Ni-Pd-In-Sn compound Ni$_{3}$Pd$_{3}$InSn (space group Pm) by MACE-MPA-0 (machine-learned potential) => K$_{0}$ 137 GPa